Simulation summary

We ran PBEsol+D3(BJ) on MgCa3Se4 (space group P-43m, #215) and found that its energy of mixing from MgSe and CaSe in the F-43m structure is 20.55 meV/atom.

When Mg7CaSe8 (space group F-43m, #216) is calculated with PBEsol, the energy of mixing from MgSe and CaSe in the F-43m structure is 17.93 meV/atom, the Poisson's ratio (Hill average) is 0.381, the longitudinal speed of sound in a polycrystal is 4.367 km/s, the transverse speed of sound in a polycrystal is 1.918 km/s and the elastic Debye temperature is 214.5 K.